DFT results

PBEsol gives Si: silicon with 2 N, 1 Si and 1 H added, in charge state +1, structure b41b3f an E_rel (start = 0) of -1.42 eV.